Calculated properties

Formula	Symmetry	Case	Functional	Remark	ω_max(Γ) [1/cm]
Tl2SbBi	P-4m2, No. 115	-	DFT-LDA	without LO-TO splitting	143
HgAg3	Pm-3m, No. 221	-	PET-OMAD-S (machine-learned potential)	without LO-TO splitting	154
C28H30O2S2	P-1, No. 2	under 1.5 GPa pressure	rVV10	doubtful: the cell isn't fully relaxed; without LO-TO splitting	3130
PdCs2Te2	Immm, No. 71	-	SevenNet-l3i5+D3(BJ) (machine-learned potential)	without LO-TO splitting	171